When monoclinic RuPdGe₂ (P2₁) is calculated with PBEsol, the shortest distance between two atoms is 2.466 Å. When monoclinic FeTi₂S₄ (C2/m) is calculated with PBEsol, the shortest distance between two atoms is 2.251 Å. When the (11-20) surface of VGe2Sb (R3m) (5.4 Å film) is calculated with PBEsol (remark: doubtful), the shortest distance between two atoms is 2.263 Å. We ran PBEsol on monoclinic Te₂Se (C2) and found that its shortest distance between two atoms is 2.706 Å. We ran PBE on monoclinic YSc₂In₂N₅ (C2/m) and found that its shortest distance between two atoms is 2.230 Å. We ran LDA on monoclinic CoPd₃Ni₂ (C2/m) and found that its shortest distance between two atoms is 2.543 Å. We ran PBE on La4Y2O9 (C2/m) and found that its shortest distance between two atoms is 2.229 Å. When monoclinic Pt₂SeTe₃ (Cm) is calculated with PBEsol, the shortest distance between two atoms is 2.576 Å. When monoclinic ScB₂N₃ (C2/m) is calculated with PBE, the shortest distance between two atoms is 1.437 Å. We ran r2SCAN on monoclinic RuAs₄ (P2₁/c) and found that its shortest distance between two atoms is 2.409 Å. When monoclinic Ga₄AlAs₅ (Cm) is calculated with PBE, the shortest distance between two atoms is 2.484 Å. When In4AlP4Sb (Cm) is calculated with PBE, the shortest distance between two atoms is 2.379 Å. When monoclinic KHS (P2₁/m) is calculated with PBEsol, the shortest distance between two atoms is 1.361 Å. When thortveitite-type Cd₂As₂O₇ is calculated with PBE, the shortest distance between two atoms is 1.714 Å. We ran PBEsol on monoclinic MnFe₂Co₂ (C2/m) and found that its shortest distance between two atoms is 2.414 Å. We ran PBEsol on Y2Sc2InN5 (C2/m) and found that its shortest distance between two atoms is 2.198 Å. We ran PBEsol on monoclinic TiMoPt₂Ni₂ (Cm) and found that its shortest distance between two atoms is 2.606 Å. We ran PBEsol on monoclinic NaScZn₄N₄ (P2/m) and found that its shortest distance between two atoms is 1.960 Å. We ran PBEsol on monoclinic CoNiGeSi (P2₁/m) and found that its shortest distance between two atoms is 2.233 Å. When monoclinic YScN₂ (C2/m) is calculated with PBEsol, the shortest distance between two atoms is 2.243 Å. We ran PBE on monoclinic W₂MoN₃ (Cm) and found that its shortest distance between two atoms is 2.160 Å. We ran r2SCAN on monoclinic ZnSiPAs (Cc) and found that its shortest distance between two atoms is 2.260 Å. We ran PBEsol on monoclinic ZrTiSi₂ (P2₁/m) and found that its shortest distance between two atoms is 2.414 Å. We ran r2SCAN on monoclinic Os₄Cd₃Si₃ (C2/m) and found that its shortest distance between two atoms is 2.432 Å.